{"formula": "Li2Ta2SeS3", "sg": "P3m1", "case": "+1.5% uniaxial strain along [1-100]", "xc": "r²SCAN", "mean transverse strain [%]": -0.316}